| Formula | System | Theory | Remark | IIR per cell (in-plane, x + y) [km/mol] |
|---|---|---|---|---|
| α-cristobalite SiO2(101) with 4.9 single silanols per nm² | band of the rock of CH3 bonded to Si (the 3rd highest in wavenumber of 3 such; one mode per cell) at the reacting site after the step Hf-O-H* + SiMe3(NMe2) → Hf-O-SiMe3* + HNMe2 (earlier: HfCl4 binds at O-H and loses Cl as HCl, then H2O replaces the grafted group's Cl with OH, releasing HCl (three times)), 1.6 nm² cell | GGA-PBEsol | not checked against measurements; another conformer than in r2SCAN+rVV10; a dipole slope is far from the other methods'; the product may have lower forms; rough, from few k-points | 0.8 |